Calculated properties

HSE06 hybrid DFT run on LaOAt, sulfur incorporated on the oxygen sublattice (S_{O}) in a sheet, 1/8 substitution finished: CBM depth below vacuum = 2.35 eV
PET-OMat-S (machine-learned potential) run on AgAuZr₂ (No. 123) finished: elastic tensor component C11 = 94.70 GPa, elastic tensor component C12 = 101.8 GPa, elastic tensor component C13 = 112.9 GPa, elastic tensor component C33 = 143.2 GPa, elastic tensor component C44 = 57.63 GPa
GAM run on Bi₄As₃ (No. 166), neutral vacant bismuth site (Va_{Bi}) (6-fold site), 28-site supercell finished: D(E) averaged from about 0.4 eV below to about 0.4 eV above E_F = 0.509 states/eV per atom
PET-OMat-S (machine-learned potential) run on Mo₄Ni₃CrB₄ (No. 39) finished: polycrystalline transverse sound velocity = 3.602 km s⁻¹, elastic-constant Debye temperature T_D = 545.2 K
v2-sregTM run on Ga₃PtRu₂(110) surface (No. 123), 8.6 Å thin film finished: work function Φ = 4.93 eV
HSE06 hybrid DFT run on Sn₃SeTe₂(112̄0) surface (No. 164), 4.4 Å thin film finished: calculated band gap = 1.51 eV
r2SCAN+rVV10 run on Ti₂NbTeSe₅ (No. 8) finished: atomic volume = 23.6 Å^3/atom
HSE06 hybrid DFT run on GdAl2Si2 (P-3m1), (11-20) surface, 8.3 Å film (remark: doubtful: it includes the strain energy of another functional's geometry) finished: surface formation energy = 1.18 J m-2
HISS run on Zr6FeCo5 (Cmmm), (010) surface, 13.3 Å film finished: D(E) averaged from about 0.2 eV below to about 0.2 eV above E_F = 0.392 states/eV per atom, near-E_F spin polarization = 11.52 %, maximum spin magnetic moment on a single atom = 2.224 μ_B
TM run on In₃Rh₃Nb₃LiNa₂ (No. 44) (remark: doubtful) finished: harmonic average of the effective mass of holes over crystal directions = 0.368 m_0
r2SCAN+D3(BJ) run on BiSbSe₃ (No. 31), two-dimensional (2D) nanosheet, layer number N = 1 finished: energy of cleavage = 0.46 J m-2
HSE06 hybrid DFT run on HfTi3C2As2 (P3m1), Ta substituting for Ti (site 1 of 3), 1 in 12 finished: ΔE_sub = 0.23 eV